* LiCdAuSn (F-43m, No. 216): PBEsol mean density of states in a window of roughly ±0.2 eV centred on EF 0.253 states/eV per atom, Fermi-surface average of vF 10.15 10⁵ m/s, Voigt–Reuss–Hill shear modulus 10.88 GPa, E_VRH 31.10 GPa, single-crystal elastic constant C11 75.14 GPa, single-crystal elastic constant C12 72.65 GPa
* YCo3AlSi (P-6m2, No. 187): PBE volumetric mass density 6.263 g/cm³, average distance from each atom to its closest neighbor 2.444 Å
* ordered AlP0.2As0.8 (Cm, No. 8), at the lattice parameters of Ga5PAs4: PBEsol direction-averaged hole mass mh (harmonic mean) 0.261 mₑ
* Nb2C (P-3m1, No. 164), biaxial ε∥ = +0.8%, (0001) plane: PBEsol (remark: without LO-TO splitting) highest phonon wavenumber at q = 0 (without LO–TO splitting) 623 cm⁻¹
* gahnite (ZnAl2O4): PBE Voigt–Reuss–Hill shear modulus 99.38 GPa, E_VRH 253.6 GPa, single-crystal elastic constant C11 273.4 GPa, single-crystal elastic constant C12 146.1 GPa, single-crystal elastic constant C44 134.0 GPa; vs expt.: shear modulus 95.1 GPa (gahnite, Voigt-Reuss-Hill average, Brillouin scattering), Young's modulus 230 GPa (ceramic), C11 295 GPa (spinel, single crystal, 298 K, Brillouin scattering), C12 163 GPa (spinel, single crystal, 298 K, Brillouin scattering), C44 139 GPa (spinel, single crystal, 298 K, Brillouin scattering)
* ordered PbZr0.5Ti0.5O3 (P4/mmm, No. 123): PBEsol computed VBM–CBM gap 1.61 eV
* ordered W0.25Mo0.75Te2 (Pm, No. 6), biaxial ε∥ = -1%, (001) plane: r2SCAN+rVV10 mean density of states in a window of roughly ±0.4 eV centred on EF 0.299 states/eV per atom
* C54 TiSi2 (Fddd), +1% biaxial strain in the (001) plane: PET-OMat-S (machine-learned potential) ΔE vs. the undeformed cell 2.356 meV atom⁻¹, avg. in-plane stress (+ = tension) 2.674 GPa
* Co2NBr (P3m1, No. 156): PBEsol (remark: doubtful) net magnetic moment μ 0.24 μB/atom
* ordered Hf0.5Ti0.5VO4 (P2, No. 3): PBEsol mean density of states in a window of roughly ±0.4 eV centred on EF 0.385 states/eV per atom, spin polarization ratio near the Fermi energy 93.67 %, max. atomic spin moment ms 1.047 Bohr magnetons
* ordered Sn0.625Ge0.375O (P4mm, No. 99), ordering with P4mm symmetry, 33% of pairs unlike: optB86b-vdW (remark: doubtful: it includes the strain energy of another functional's geometry) ΔEf -1.39 eV per atom
* PdAg2Cu3Sn2 (Pm), +3% shear strain between [010] and [001]: PBE computed VBM–CBM gap 0.00 eV